First-principles data

Au substituting for Mg in MgYCu (Pbcm) (1 in 8) was studied in hybrid DFT (HSE06), where its mean density of states in a window of roughly ±0.4 eV centred on E_F equals 0.528 states/eV per atom. Within vdW-DF2, Ti substituting for Sc in Sc2Pt9Ni (P4/mmm) (1 in 4) is found to have a mean density of states in a window of roughly ±0.4 eV centred on E_F of 0.948 states/eV per atom. Within optB88-vdW, Ta8Rh2GaSn (P422) is found to have a mean density of states in a window of roughly ±0.4 eV centred on E_F of 0.880 states/eV per atom. Br incorporated on the S sublattice (site 4 of 8) in WMo2VS8 (P3m1) (on 1 of 24 sublattice sites) was studied in DFT (LDA), where its mean density of states in a window of roughly ±0.4 eV centred on E_F equals 0.196 states/eV per atom, its net μ_spin per cell equals 0.001 μB and its highest spin magnetic moment among all atomic sites equals 0.000 μB. Zn incorporated on the Fe sublattice in FeIn2Se4 (I-42m) (on 1 of 5 sublattice sites) was studied in DFT (PBEsol), where its mean density of states in a window of roughly ±0.4 eV centred on E_F equals 0.307 states/eV per atom, its near-E_F spin polarization equals -94.32 %, its net μ_spin per cell equals 16.02 μB and its highest spin magnetic moment among all atomic sites equals 3.174 μB. Within optB88-vdW, neutral vanadium on the Ta site in ZrTaV4 (F-43m) (periodic cell with 24 atoms) is found to have a mean density of states in a window of roughly ±0.4 eV centred on E_F of 1.623 states/eV per atom. Au incorporated on the Rh sublattice (site 1 of 2) in Ca2Rh4NiB4 (Fmmm) (on 1 of 12 sublattice sites) was studied in r2SCAN+rVV10, where its mean density of states in a window of roughly ±0.4 eV centred on E_F equals 0.204 states/eV per atom. Y3PSbAs (C2/m) was studied in DFT (r2SCAN), where its mean density of states in a window of roughly ±0.4 eV centred on E_F equals 0.117 states/eV per atom and its energy relative to the composition-weighted average of Y3PSb2 and Y3PAs2 in their P-3m1 forms equals 24.18 meV atom⁻¹.